Simulation summary

| Formula | Space group | Case | Functional | Remark | Result |
|---|---|---|---|---|---|
| Cs2Rb2KCuSb2 | R-3m, No. 166 | -2% biaxial strain in the (10-10) plane | r²SCAN | - | conduction-band effective mass 0.23 m_e |
| Sc6Sn2O | P-3m1, No. 164 | - | HSE06 | doubtful: the average over energy may be far from the value at the Fermi level itself, and can even change the other way | density of states within about 0.2 eV of the Fermi energy 0.765 states/eV per atom |
| Hf2ZrSe4Te2 | P-3m1 | - | r²SCAN+D3(BJ) | - | formation energy -1.37 eV per atom |
| MnCoZn4 | Immm | on the lattice of MnRuZn4 | HSE12 | - | net magnetization 1.00 Bohr magnetons per atom |